Computed values

Pt₄CrCa₂Ge₃ [P4̄m2, No. 115]
functional: DFT (r2SCAN)
n(Cr 3d) per atom summed over filled states: 5.0
band center ε_3d − EF of occupied Cr states: -1.85 eV
n(Pt 5d) per atom summed over filled states: 9.1
band center ε_5d − EF of occupied Pt states: -3.96 eV
n(Ge 4s) per atom summed over filled states: 1.5
band center ε_4s − EF of occupied Ge states: -9.33 eV